Calculated properties

Task: estimate the r²SCAN result for orthorhombic W2B3 in Cmcm.
Answer: volume 9.4 Å³ per atom

Task: estimate the WC result for orthorhombic Cd4SeSTe2 in Aem2.
Answer: hole mass (harmonic mean over directions) 0.189 m_e

Task: estimate the r2SCAN+D3(BJ) result for C6H10Cl4N4Ni in P-1.
Answer: formation energy -0.28 eV per atom

Task: estimate the PBEsol result for trigonal NbMo2SiC4 in P3m1 (ordered P3m1 structure with 30% unlike-atom pairs).
Answer: volume 12.4 Å³ per atom

Task: estimate the r²SCAN result for perovskite cadmium metatitanate in Pnma (uniaxial strain ∥ [001]: -1.6%).
Answer: onset of strong absorption (10 per μm) 3.043 eV, reflectance at 589 nm 21.46 %, refractive index at 589 nm 2.726, extinction coefficient at 589 nm 0.000, refractive index at 193 nm 1.841 and extinction coefficient at 193 nm 1.134

Q: What does HSE06 give for orthorhombic calcium tetraborate (CaB4O7) in Cmcm ((001) biaxial strain, ε = +2.4%)?
A: The calculated smallest direct gap is 8.695 eV.

Task: estimate the PBEsol result for tetragonal Ba3CaSe4 in P4/mmm.
Answer: formation energy -2.01 eV per atom

Task: estimate the HSE06 result for rhombohedral Al8As3Sb5 in R3m (ordered R3m structure with 25% unlike-atom pairs).
Answer: formation energy -0.38 eV per atom

Q: What does HSEsol give for SnAsO4F in C2/m?
A: The calculated smallest direct gap is 4.168 eV.

Q: What does PBEsol+DMFT give for hexagonal Sn3Ti3CoSeS in P-6?
A: The largest lasting moment of a d shell in the paramagnet is 0.238 μB, the largest instantaneous moment of a d shell is 1.661 μB and the mass enhancement of the quasiparticles is 1.249.

Q: What does r²SCAN give for orthorhombic Ga2SiO5 in Pnma (at 6 gigapascals)?
A: The mean electron effective mass is 0.37 electron masses.

Q: What does rigid-ion Morse (force field) give for orthorhombic Ba2SrTi3O9 in Amm2 (remark: doubtful)?
A: The bulk modulus is 165 GPa.

Q: What does r²SCAN give for tetragonal TiMnCo4Pb2 in P4/nmm (keeping the TiMnCo4Sn2 lattice)?
A: The net magnetic moment is 0.89 μB per atom.

Task: estimate the PBEsol result for tetragonal Mg4ZnGa in P4/mmm.
Answer: volume 19.5 Å³ per atom

Q: What does PET-MAD-S 1.6 (machine-learned potential) give for orthorhombic TaW2B4 in Immm?
A: The formation energy is -0.53 eV per atom.

Task: estimate the r²SCAN result for Bi4S2SeTe3 in Imm2.
Answer: calculated band gap 0.00 eV